DFT results

GGA-PBEsol gives Cd2BeZnS3Se (space group Pm) a polycrystalline longitudinal elastic wave velocity v_l of 4.702 km/s, a polycrystalline transverse sound velocity of 2.364 km/s and a Debye temperature derived from elastic moduli of 285.7 K. SevenNet-l3i5 (machine-learned potential) predicts that K2ZrTaO6 (space group Fm-3m) has a polycrystalline longitudinal elastic wave velocity v_l of 6.965 km/s, a polycrystalline transverse sound velocity of 3.725 km/s and a Debye temperature derived from elastic moduli of 512.6 K. PET-OMAD-S (machine-learned potential) gives NbRuMo2 (space group F-43m) a polycrystalline longitudinal elastic wave velocity v_l of 5.908 km/s, a polycrystalline transverse sound velocity of 2.882 km/s and a Debye temperature derived from elastic moduli of 387.8 K. GGA-PBEsol gives Ba2SrLaO4 (space group C2/m) a polycrystalline longitudinal elastic wave velocity v_l of 4.994 km/s, a polycrystalline transverse sound velocity of 2.769 km/s and a Debye temperature derived from elastic moduli of 348.0 K. HSE predicts that Sc4PAsBiSb (space group P2/m) has a polycrystalline longitudinal elastic wave velocity v_l of 5.075 km/s, a polycrystalline transverse sound velocity of 2.918 km/s and a Debye temperature derived from elastic moduli of 341.4 K. GGA-PBEsol predicts that Hg3PbSe4 (space group P-43m) has a polycrystalline longitudinal elastic wave velocity v_l of 2.682 km/s, a polycrystalline transverse sound velocity of 0.896 km/s and a Debye temperature derived from elastic moduli of 96.30 K. MACE-MPA-0 (machine-learned potential) predicts that FeRhCoSi (space group F-43m) (remark: doubtful: the cell is unstable against strain in DFT) has a polycrystalline longitudinal elastic wave velocity v_l of 6.132 km/s, a polycrystalline transverse sound velocity of 2.741 km/s and a Debye temperature derived from elastic moduli of 399.6 K. PET-OMat-S (machine-learned potential) gives Nb2CrMn (space group Fm-3m) a polycrystalline longitudinal elastic wave velocity v_l of 5.997 km/s, a polycrystalline transverse sound velocity of 2.957 km/s and a Debye temperature derived from elastic moduli of 403.4 K.